Calculations on CdS (space group P63mc) (biaxial ε_∥ = +1.5%, (10-10) plane) with DFT-PBEsol yield a theoretical energy gap of 0.92 eV. Experiment gives unstrained CdS (zincblende, F-43m) a band gap of 2.53 eV.
Calculations on ε-GaTe (space group P-6m2) with DFT-HSE06 yield a theoretical energy gap of 0.92 eV. Experimentally, GaTe (layered, C2/m) has a band gap of 1.8 eV (0 K).
With DFT-PBE, we obtain for Ge3Si (space group Cm) a theoretical energy gap of 0.31 eV.
With PBE+U, we obtain for SnSiO4 (space group F-43m) a theoretical energy gap of 2.79 eV.
With PW91, we obtain for simple cubic As a theoretical energy gap of 0.00 eV. As measured, As (grey amorphous) has a band gap of 1.2 eV (300 K).
With DFT-PBEsol, we obtain for RbInS2 (space group I-42d) (at 4.5 GPa) a theoretical energy gap of 1.81 eV.
Calculations on NaCuZnTe2 (space group P-4m2) with SCAN yield a theoretical energy gap of 0.74 eV.
With r²SCAN+rVV10, we obtain for Cu2SiO4 (space group I-42m) (remark: not the ground state) a theoretical energy gap of 0.46 eV.